compound; symmetry; case; theory; result
Ni8SiGe3; P-6m2; at 4 GPa; r2SCAN meta-GGA; calculated electronic band gap 0.00 eV
ZnIn6SnN8; P3m1; -; DFT (PBE); formation energy from the elements 0.10 eV atom⁻¹